According to AM05, Hf$_{3}$ZrGe$_{4}$Sb$_{4}$ (I4mm) has a density of electronic states g(E) within roughly 0.4 eV on either side of the Fermi level of 0.338 states/eV per atom.

According to DFT-LDA, Zr$_{5}$VC$_{2}$N$_{4}$ (P$\bar{6}$m2) has a density of electronic states g(E) within roughly 0.4 eV on either side of the Fermi level of 0.308 states/eV per atom.

At the GGA-PBEsol level, MgFePt2 (P4/mmm) (remark: doubtful: it relaxed to a cell whose proportions differ from the given one's by over 8%) shows a density of electronic states g(E) within roughly 0.4 eV on either side of the Fermi level of 0.566 states/eV per atom, a near-E$_{F}$ spin polarization of -43.81 % and a largest on-site spin moment of 3.022 μ_B.

At the HSE06 hybrid DFT level, Y$_{6}$SnSiC$_{2}$ (Fm$\bar{3}$m) shows a density of electronic states g(E) within roughly 0.4 eV on either side of the Fermi level of 0.368 states/eV per atom.

According to GGA-PBEsol, CdCu$_{2}$O$_{3}$ (Pmmn) has a density of electronic states g(E) within roughly 0.4 eV on either side of the Fermi level of 0.290 states/eV per atom and a maximum zone-centre phonon frequency ω$_{max}$ of the modelled cell of 575.1 cm⁻¹.

At the r2SCAN meta-GGA level, WMo2AlC2 (P63/mmc) shows a density of electronic states g(E) within roughly 0.4 eV on either side of the Fermi level of 0.641 states/eV per atom.

At the r2SCAN+rVV10 level, VIr$_{2}$Rh (P4/mmm) shows a density of electronic states g(E) within roughly 0.4 eV on either side of the Fermi level of 0.593 states/eV per atom.

At the r2SCAN meta-GGA level, La$_{3}$SbBiAs (C2/c) shows a density of electronic states g(E) within roughly 0.4 eV on either side of the Fermi level of 0.122 states/eV per atom, a maximum zone-centre phonon frequency ω$_{max}$ of the modelled cell of 149.4 cm⁻¹ and an excess enthalpy over a mechanical mixture of Immm La$_{3}$SbAs$_{2}$ and Immm La$_{3}$SbBi$_{2}$ of 16.58 meV/atom.

At the GGA-PBEsol level, MgCu2Al (C2/m) shows a density of electronic states g(E) within roughly 0.4 eV on either side of the Fermi level of 0.242 states/eV per atom and a maximum zone-centre phonon frequency ω$_{max}$ of the modelled cell of 327.8 cm⁻¹.

According to rVV10, Re$_{2}$STe$_{3}$ (P$\bar{3}$m1) has a density of electronic states g(E) within roughly 0.4 eV on either side of the Fermi level of 0.949 states/eV per atom.

According to HSE06 hybrid DFT, Pd$_{2}$CuZn (P$\bar{1}$) has a density of electronic states g(E) within roughly 0.4 eV on either side of the Fermi level of 0.303 states/eV per atom.

According to WC, Bi$_{2}$O$_{2}$Te (I4/mmm) has a density of electronic states g(E) within roughly 0.4 eV on either side of the Fermi level of 0.072 states/eV per atom.